DFT results

Task: estimate the r²SCAN result for CaPd3Ti4O12 in Im-3.
Answer: bulk modulus B0 232 GPa

Q: What does HSE give for tritin tetroxide in C2/m?
A: The theoretical VBM–CBM gap is 1.8 eV.
In experiments on Sn3O4 (phase not stated), the optical gap is 2.62 eV (hydrothermally grown microspheres).

Q: What does r²SCAN give for Pb2Ni2O7 in Fd-3m?
A: The bulk modulus B0 is 189 GPa.

Task: estimate the GGA-PBEsol result for TiGe in Pnma.
Answer: G 81 GPa and modulus of elasticity 203 GPa

Q: What does r²SCAN give for Ba2Ca2Sb2O in I4/mmm?
A: The mass per unit volume is 4.78 g/cm³, the ΔE vs. competing phases is -44 meV/atom and the cohesive energy Ec is 4.21 eV per atom.

Q: What does r2SCAN+rVV10 give for AlMnPS₃Si in P3m1?
A: The mass per unit volume is 2.81 g/cm³, the ΔE vs. competing phases is 33 meV/atom and the cohesive energy Ec is 4.42 eV per atom.

Q: What does r2SCAN+U give for CaIn₂NiO₅ in P2/m?
A: The mass per unit volume is 6.28 g/cm³ and the ΔE vs. competing phases is 41 meV/atom.

Task: estimate the HSE result for CuO₂Pb in Imma.
Answer: theoretical minimum vertical gap between the valence and conduction bands 2.60 eV

Q: What does r²SCAN give for MgAl2GeC3 in Pnma?
A: The mass per unit volume is 3.84 g/cm³ and the cohesive energy Ec is 5.05 eV per atom.

Q: What does r²SCAN give for SiTa in C2/m?
A: The mean atomic volume is 16 A^3/atom.

Task: estimate the r²SCAN result for Ba6Si in P-1.
Answer: mass per unit volume 3.66 g/cm³, cohesive energy Ec 2.60 eV per atom and density of states at the Fermi energy 0.35 per eV per atom

Q: What does PET-MAD, harmonic, on a structure that the potential relaxed and DFT didn't give for TiTeF8 in P21/c?
A: The wavenumber of the lowest-lying q = 0 optical phonon computed with an ML potential (negative for an unstable mode) is 25 cm⁻¹, the highest Γ-point phonon frequency without LO-TO splitting (machine-learning potential) is 738 cm⁻¹, the lowest vibrational wavenumber among modes that double the unit cell (machine-learned force field, negative when imaginary) is 18 cm⁻¹ and the phonon ω_max (MLIP) is 740 cm⁻¹.